Computed values

formula & symmetry & case & functional & remark & E$_{surf}$ [J m-2] \\
\hline
Pb3CdTe4 & R-3m & (11-20) surface, 4.5 Å film & MACE-MPA-0 (machine-learned potential) & - & 0.10 \\
BaRuIrAs2 & I-4m2 & (100) surface, 4.1 Å film & HISS & doubtful: it includes the strain energy of another functional's geometry & 1.26 \\
GaB$_2$P$_3$ (100) surface & #44 & 5.1 Å slab & r²SCAN+SOC & doubtful: it includes the strain energy of another functional's geometry & 1.33 \\
LaZrCu (001) surface & #63 & 9.9 Å slab & HSE06 hybrid DFT & doubtful: it includes the strain energy of another functional's geometry & 1.18 \\
NbRhNi2 & Pmmn & (001) surface, 13.8 Å film & MACE-MPA-0 (machine-learned potential) & - & 2.50 \\
Au3Ag8 & C2/m & (100) surface, 13.1 Å film & HISS & doubtful: it includes the strain energy of another functional's geometry & 0.99 \\
Fr$_2$PtH$_2$ (100) surface & #139 & 4.4 Å slab & HISS & doubtful: it includes the strain energy of another functional's geometry & 0.26 \\
SrMg$_5$P$_4$ (11$\bar{2}$0) surface & #164 & 6.3 Å slab & HISS & doubtful: it includes the strain energy of another functional's geometry & 0.98 \\
MoIr$_3$Al$_2$ (110) surface & #123 & 8.1 Å slab & DFT-LDA & doubtful: it includes the strain energy of another functional's geometry & 2.96 \\
LaYAsSb (11$\bar{2}$0) surface & #160 & 8.6 Å slab & PET-OMat-S (machine-learned potential) & - & 0.98 \\
Ti$_5$In (100) surface & #65 & 8.2 Å slab & PET-MAD-S 1.6 (machine-learned potential) & - & 1.89 \\
GaSn$_2$Bi (110) surface & #122 & 4.5 Å slab & r2SCAN meta-GGA & doubtful: it includes the strain energy of another functional's geometry & 0.48 \\
BaMgAu$_2$Zn$_2$ (10$\bar{1}$0) surface & #164 & 11.7 Å slab & HSE06 hybrid DFT & doubtful: it includes the strain energy of another functional's geometry & 0.94 \\
V$_2$NbTa$_2$C$_5$ (110) surface & #139 & 8.7 Å slab & optB88-vdW & doubtful: it includes the strain energy of another functional's geometry & 1.60 \\
HfTiNi$_2$Si$_2$ (11$\bar{2}$0) surface & #160 & 6.0 Å slab & r2SCAN meta-GGA & - & 2.53 \\
TiNi$_2$ (10$\bar{1}$0) surface & #194 & 8.1 Å slab & HSE03 & doubtful: it includes the strain energy of another functional's geometry & 2.24 \\
MgSc2Au2 & P4/mbm & (100) surface, 11.5 Å film & BLYP & doubtful: it includes the strain energy of another functional's geometry & 1.28 \\
LaAu$_2$GaSi (100) surface & #129 & 8.7 Å slab & HISS & doubtful: it includes the strain energy of another functional's geometry & 1.29 \\
PtPd$_3$ (100) surface & #139 & 7.8 Å slab & r2SCAN meta-GGA & - & 1.80 \\
TaW$_2$Mo (110) surface & #216 & 6.7 Å slab & r2SCAN meta-GGA & - & 3.38 \\
Sc$_2$InAlN$_4$ (110) surface & #123 & 6.7 Å slab & DFT (PBEsol) & - & 1.03 \\
Ti$_2$Te$_3$ (100) surface & #12 & 18.0 Å slab & LDA (VWN) & doubtful: it includes the strain energy of another functional's geometry & 0.32 \\
In2AlAs2Sb & I-4m2 & (100) surface, 8.6 Å film & r2SCAN meta-GGA & - & 0.55 \\
Nb5S2 & I4/mmm & (110) surface, 11.8 Å film & DFT (PBEsol) & - & 1.72 \\